First-principles data

At the DFT (r2SCAN) level, cubic Cr6Cu2CN (Fm-3m) shows a highest zone-centre vibration of the computed cell of 785.0 cm⁻¹. At the PBEsol+D3 level, Al3InO6 (R3) shows a hole mass (harmonic mean over directions) of 2.243 m_e and an energy of mixing from In2O3 and Al2O3 in the R-3c structure of 45.02 meV/atom.